Calculated properties

compound; system; functional; remark; harmonic vibrational wavenumber ν̃ [1/cm]
α-cristobalite SiO2(101) with 4.9 single silanols per nm²; band of the bend of OH bonded to Hf and Si (one mode per cell) at the reacting site before the step O-HfCl3* + H → O-HfCl2* + HCl (earlier: HfCl4 binds at O-H and loses Cl as HCl), 1.6 nm² cell; rev-vdW-DF2; such values missed their lab check in r2SCAN+rVV10; 1123